{"compound": "CuPdAu7", "space_group": "P-31c", "method": "PET-OMAD-S (machine-learned potential)", "bulk modulus B [GPa]": 166}
{"compound": "B5N4P", "space_group": "Imm2, No. 44", "method": "TPSS", "computed energy band gap [eV]": 0.48}
{"compound": "C18H16S2", "space_group": "P21/c", "method": "r2SCAN+D3(BJ)", "electron band mass [m0]": 2.65}
{"compound": "HfFe2Pd9", "space_group": "P4/mmm, No. 123", "system": "(110) in-plane biaxial strain of +2%", "method": "HSE12s", "density of states within about 0.4 eV of the Fermi energy [states/eV per atom]": 0.298, "spin polarization near the Fermi level [%]": -18.39, "maximum local spin moment [μB]": 4.092}